{"compound": "NbCo₇", "space_group": "Fm-3m", "method": "r2SCAN meta-GGA", "electron occupation of the 4d subshell per niobium atom": 4.4, "Nb 4d-band center vs. EF (occupied states) [eV]": -3.83, "electron occupation of the 3d subshell per cobalt atom": 7.8, "Co 3d-band center vs. EF (occupied states) [eV]": -2.75}
{"compound": "Ra₂ScReO₆", "space_group": "Fm-3m", "method": "r2SCAN meta-GGA", "electron occupation of the 3d subshell per scandium atom": 1.3, "Sc 3d-band center vs. EF (occupied states) [eV]": -4.59, "electron occupation of the 5d subshell per rhenium atom": 4.4, "Re 5d-band center vs. EF (occupied states) [eV]": -4.86, "electron occupation of the 2p subshell per oxygen atom": 5.1, "O 2p-band center vs. EF (occupied states) [eV]": -4.31}
{"compound": "FePt₆In", "space_group": "P4/mmm", "method": "r2SCAN meta-GGA", "electron occupation of the 5p subshell per indium atom": 2.1, "In 5p-band center vs. EF (occupied states) [eV]": -4.78}
{"compound": "Sr₂Pt₃Zn₅", "space_group": "Ibam", "method": "r2SCAN meta-GGA", "electron occupation of the 5d subshell per platinum atom": 9.4, "Pt 5d-band center vs. EF (occupied states) [eV]": -3.14, "electron occupation of the 3d subshell per zinc atom": 10, "Zn 3d-band center vs. EF (occupied states) [eV]": -7.40}
{"compound": "CaSc₄Rh₅", "space_group": "P4/mmm", "method": "r2SCAN meta-GGA", "electron occupation of the 3d subshell per scandium atom": 1.8, "Sc 3d-band center vs. EF (occupied states) [eV]": -2.53, "electron occupation of the 4d subshell per rhodium atom": 8.5, "Rh 4d-band center vs. EF (occupied states) [eV]": -2.56}
{"compound": "TlIn₂Br₃", "space_group": "P2₁/m", "method": "r2SCAN+rVV10", "electron occupation of the 4p subshell per bromine atom": 5.3, "band center ε_4p − E_VBM of occupied Br states [eV]": -2.68}
{"compound": "YSc₂AlO", "space_group": "P4/mmm", "method": "r2SCAN meta-GGA", "electron occupation of the 2p subshell per oxygen atom": 4.9, "O 2p-band center vs. EF (occupied states) [eV]": -6.89}
{"compound": "ScNb₆Sn₆", "space_group": "P6/mmm", "method": "r2SCAN meta-GGA", "electron occupation of the 3d subshell per scandium atom": 1.8, "Sc 3d-band center vs. EF (occupied states) [eV]": -1.47, "electron occupation of the 4d subshell per niobium atom": 4.3, "Nb 4d-band center vs. EF (occupied states) [eV]": -2.14, "electron occupation of the 5s subshell per tin atom": 1.3, "Sn 5s-band center vs. EF (occupied states) [eV]": -7.77}
{"compound": "K₂Pt(NO₂)₃Cl₃", "space_group": "P2₁/m", "method": "r2SCAN meta-GGA", "electron occupation of the 3p subshell per chlorine atom": 5.5, "band center ε_3p − E_VBM of occupied Cl states [eV]": -1.10, "electron occupation of the 2p subshell per oxygen atom": 4.4, "band center ε_2p − E_VBM of occupied O states [eV]": -3.26}
{"compound": "Ba₂Pt₄Sb₃As", "space_group": "P-4m2", "method": "r2SCAN meta-GGA", "electron occupation of the 5p subshell per antimony atom": 3.6, "Sb 5p-band center vs. EF (occupied states) [eV]": -3.66, "electron occupation of the 4s subshell per arsenic atom": 1.8, "As 4s-band center vs. EF (occupied states) [eV]": -11.07, "electron occupation of the 4p subshell per arsenic atom": 3.7, "As 4p-band center vs. EF (occupied states) [eV]": -3.70}
{"compound": "MnN", "space_group": "P63/mmc", "method": "r2SCAN meta-GGA", "electron occupation of the 3d subshell per manganese atom": 5.2, "Mn 3d-band center vs. EF (occupied states) [eV]": -3.89, "electron occupation of the 2p subshell per nitrogen atom": 4.3, "N 2p-band center vs. EF (occupied states) [eV]": -5.03}
{"compound": "Rb₂NpTa₃O₁₂", "space_group": "R-3m", "method": "r2SCAN meta-GGA", "electron occupation of the 4p subshell per rubidium atom": 6.0, "band center ε_4p − E_VBM of occupied Rb states [eV]": -9.24, "electron occupation of the 6d subshell per neptunium atom": 1.7, "band center ε_6d − E_VBM of occupied Np states [eV]": -3.74, "electron occupation of the 5f subshell per neptunium atom": 3.5, "band center ε_5f − E_VBM of occupied Np states [eV]": -2.44}
{"compound": "Na2WS4", "space_group": "I-42m", "method": "r2SCAN+rVV10", "electron occupation of the 5d subshell per tungsten atom": 4.6, "electron occupation of the 3p subshell per sulfur atom": 4.6, "band center ε_3p − E_VBM of occupied S states [eV]": -2.03}
{"compound": "MgRhPd₂B", "space_group": "P4/mmm", "method": "r2SCAN meta-GGA", "electron occupation of the 4d subshell per rhodium atom": 8.5, "Rh 4d-band center vs. EF (occupied states) [eV]": -2.24, "electron occupation of the 4d subshell per palladium atom": 9.3, "Pd 4d-band center vs. EF (occupied states) [eV]": -3.29, "electron occupation of the 2p subshell per boron atom": 2.4, "B 2p-band center vs. EF (occupied states) [eV]": -4.61}
{"compound": "Na₂Cm₂Ti₃O₁₀", "space_group": "I4/mmm", "method": "r2SCAN meta-GGA", "electron occupation of the 2p subshell per oxygen atom": 4.9, "band center ε_2p − E_VBM of occupied O states [eV]": -2.52}
{"compound": "La₃Pt₄Al₄", "space_group": "Immm", "method": "r2SCAN meta-GGA", "electron occupation of the 5d subshell per lanthanum atom": 2.2, "La 5d-band center vs. EF (occupied states) [eV]": -2.96, "electron occupation of the 4f subshell per lanthanum atom": 0.2, "La 4f-band center vs. EF (occupied states) [eV]": -2.30, "electron occupation of the 5d subshell per platinum atom": 9.0, "Pt 5d-band center vs. EF (occupied states) [eV]": -3.69}
{"compound": "La3Rh8Pt", "space_group": "R-3m", "method": "r2SCAN meta-GGA", "electron occupation of the 5d subshell per lanthanum atom": 2.1, "La 5d-band center vs. EF (occupied states) [eV]": -2.62, "electron occupation of the 4f subshell per lanthanum atom": 0.2, "La 4f-band center vs. EF (occupied states) [eV]": -1.81, "electron occupation of the 4d subshell per rhodium atom": 8.2, "Rh 4d-band center vs. EF (occupied states) [eV]": -2.41}
{"compound": "MgPdZn₃", "space_group": "P2₁/m", "method": "r2SCAN meta-GGA", "electron occupation of the 4d subshell per palladium atom": 9.6, "Pd 4d-band center vs. EF (occupied states) [eV]": -3.37, "electron occupation of the 3d subshell per zinc atom": 10, "Zn 3d-band center vs. EF (occupied states) [eV]": -7.69}
{"compound": "SrCaCu2Zn2", "space_group": "P-3m1", "method": "r2SCAN meta-GGA", "electron occupation of the 3d subshell per copper atom": 9.9, "Cu 3d-band center vs. EF (occupied states) [eV]": -3.01, "electron occupation of the 3d subshell per zinc atom": 10, "Zn 3d-band center vs. EF (occupied states) [eV]": -7.45}
{"compound": "La₆Ga₂N", "space_group": "C2/m", "method": "r2SCAN meta-GGA", "electron occupation of the 4p subshell per gallium atom": 2.2, "Ga 4p-band center vs. EF (occupied states) [eV]": -1.29, "electron occupation of the 2p subshell per nitrogen atom": 3.7, "N 2p-band center vs. EF (occupied states) [eV]": -3.77}
{"compound": "NaY₂PaSe₆", "space_group": "R3", "method": "r2SCAN+rVV10", "electron occupation of the 4d subshell per yttrium atom": 1.7, "electron occupation of the 6d subshell per protactinium atom": 2.7, "electron occupation of the 5f subshell per protactinium atom": 1.7, "band center ε_5f − E_VBM of occupied Pa states [eV]": -0.68, "electron occupation of the 4p subshell per selenium atom": 4.6, "band center ε_4p − E_VBM of occupied Se states [eV]": -1.34}
{"compound": "LaNi₂Ge", "space_group": "R-3m", "method": "r2SCAN meta-GGA", "electron occupation of the 5d subshell per lanthanum atom": 2.2, "La 5d-band center vs. EF (occupied states) [eV]": -2.42, "electron occupation of the 4f subshell per lanthanum atom": 0.2, "La 4f-band center vs. EF (occupied states) [eV]": -1.72, "electron occupation of the 3d subshell per nickel atom": 8.9, "Ni 3d-band center vs. EF (occupied states) [eV]": -2.03}
{"compound": "CsAgBaBr₄", "space_group": "P2₁/m", "method": "r2SCAN+rVV10", "electron occupation of the 5p subshell per cesium atom": 6.0, "band center ε_5p − E_VBM of occupied Cs states [eV]": -7.39, "electron occupation of the 4d subshell per silver atom": 9.9, "band center ε_4d − E_VBM of occupied Ag states [eV]": -2.35, "electron occupation of the 5p subshell per barium atom": 6.0, "band center ε_5p − E_VBM of occupied Ba states [eV]": -12.02}
{"compound": "HgInNpI₆", "space_group": "P312", "method": "r2SCAN+U", "electron occupation of the 5f subshell per neptunium atom": 4.2, "band center ε_5f − E_VBM of occupied Np states [eV]": -0.64, "electron occupation of the 5p subshell per iodine atom": 5.2, "band center ε_5p − E_VBM of occupied I states [eV]": -1.81}
{"compound": "C₉H₆N₂O₅", "space_group": "P-1", "method": "r2SCAN+rVV10", "electron occupation of the 2p subshell per carbon atom": 2.3, "band center ε_2p − E_VBM of occupied C states [eV]": -5.11, "electron occupation of the 1s subshell per hydrogen atom": 0.6, "band center ε_1s − E_VBM of occupied H states [eV]": -5.76, "electron occupation of the 2p subshell per oxygen atom": 4.5, "band center ε_2p − E_VBM of occupied O states [eV]": -3.28}
{"compound": "ZnTiTeO6", "space_group": "P-31c", "method": "r2SCAN meta-GGA", "electron occupation of the 3d subshell per zinc atom": 10, "band center ε_3d − E_VBM of occupied Zn states [eV]": -3.96, "electron occupation of the 3d subshell per titanium atom": 1.9, "band center ε_3d − E_VBM of occupied Ti states [eV]": -2.99, "electron occupation of the 5s subshell per tellurium atom": 0.7, "band center ε_5s − E_VBM of occupied Te states [eV]": -9.19}
{"compound": "BaCaSn₆", "space_group": "P-6m2", "method": "r2SCAN meta-GGA", "electron occupation of the 5p subshell per barium atom": 5.9, "Ba 5p-band center vs. EF (occupied states) [eV]": -13.93, "electron occupation of the 5s subshell per tin atom": 1.7, "Sn 5s-band center vs. EF (occupied states) [eV]": -6.86, "electron occupation of the 5p subshell per tin atom": 2.7, "Sn 5p-band center vs. EF (occupied states) [eV]": -2.83}
{"compound": "Bi₂MoSbO₈", "space_group": "Cmmm", "method": "r2SCAN+U", "electron occupation of the 5s subshell per antimony atom": 0.8, "band center ε_5s − E_VBM of occupied Sb states [eV]": -8.81, "electron occupation of the 5p subshell per antimony atom": 1.1, "band center ε_5p − E_VBM of occupied Sb states [eV]": -5.51, "electron occupation of the 2p subshell per oxygen atom": 5.0, "band center ε_2p − E_VBM of occupied O states [eV]": -3.50}
{"compound": "Ag2ZnGa5", "space_group": "C2/m", "method": "r2SCAN meta-GGA", "electron occupation of the 4p subshell per gallium atom": 2.2, "Ga 4p-band center vs. EF (occupied states) [eV]": -4.08}
{"compound": "YSc₂Rh₄Zn", "space_group": "R-3m", "method": "r2SCAN meta-GGA", "electron occupation of the 3d subshell per zinc atom": 10, "Zn 3d-band center vs. EF (occupied states) [eV]": -7.03}
{"compound": "NaBrO₂", "space_group": "P2₁/c", "method": "r2SCAN meta-GGA", "electron occupation of the 4p subshell per bromine atom": 3.6, "band center ε_4p − E_VBM of occupied Br states [eV]": -4.92, "electron occupation of the 2p subshell per oxygen atom": 4.8, "band center ε_2p − E_VBM of occupied O states [eV]": -3.02}
{"compound": "Ba₄MgSb₃O₁₂", "space_group": "Im-3m", "method": "r2SCAN meta-GGA", "electron occupation of the 2p subshell per oxygen atom": 5.1, "O 2p-band center vs. EF (occupied states) [eV]": -4.90}